Computed values

TaWN2 (Pmn21), (100) surface, 7.6 Å film
functional: WC
remark: doubtful: it includes the strain energy of another functional's geometry
surface energy σ: 1.75 J m-2

alpha-SnO (P4/nmm)
functional: DFT (LDA)
remark: doubtful: it includes the strain energy of another functional's geometry
enthalpy of formation: -1.61 eV/atom
experiment: formation enthalpy -68.4 kcal/mol (single crystal, 298 K)

ordered Ta0.5Nb0.5N (#187)
functional: PET-OMat-S (machine-learned potential)
bulk elastic modulus: 338 GPa

MgZnCdO3 (#8)
functional: DFT (LDA)
enthalpy of formation: -1.97 eV/atom